| crystal | space group | system | theory | quadrupole splitting (Ir) [mm/s] | field gradient Vzz (Ir) [×10²¹ V/m²] | field gradient's asymmetry (Ir) |
|---|---|---|---|---|---|---|
| La3Ir2Sn7 | Cmmm | 193Ir Mössbauer spectrum | DFT-r2SCAN | -0.60 | -3.88 | 0.18 |